DFT results

At the PBEsol + Landauer transport level, the Σ61 (954)[-111] symmetric tilt grain boundary in bcc Mo (remark: the same calculation in r2SCAN missed its lab check) shows an area-specific resistance of 0.693 fΩ m², a mean electron reflectance of 46.2 % and an area-normalised Landauer conductance, G/A of 0.6665 ×10¹⁵ S/m². At the LAK + Landauer transport level, the asymmetrical tilt grain boundary Σ3 (7 7 -11)/(-5 -5 13), rotation axis [1-10], in fcc Al (remark: the same calculation in r2SCAN missed its lab check) shows an area-specific resistance of 0.293 fΩ m², a mean electron reflection probability for incidence from the (7 7 -11) grain of 28.3 %, a mean electron reflection probability for incidence from the (-5 -5 13) grain of 29.7 % and an area-normalised Landauer conductance, G/A of 0.9873 ×10¹⁵ S/m².